DFT results

- hydroxylated monoclinic HfO2(-111), with 2.3 terminal OH and 2.3 bridging OH per nm², O atom (bonded to C and Si) of intact adsorbed SiPh(OMe)3, coverage 0.76 per nm²: PBEsol ΔSCF on r2SCAN+rVV10 geometries (remark: not checked against measurements) core-level O 1s binding-energy shift (relative to O bonded to C and Si in gaseous SiPh(OMe)3) -1.24 eV
- substitutional nitrogen impurity (N_O) in amorphous In-Ga-Zn-O of composition In:Ga:Zn = 3:1:2, O site, originally CN = 3 with r(O–Zn) = 1.93, 1.94 Å and r(O–In) = 2.05 Å: HSE06 (remark: a learned potential made the glass; not checked against measurements, and a related check on crystals missed; one site in one model) (+1/−1) thermodynamic transition level above the valence band edge 1.63 eV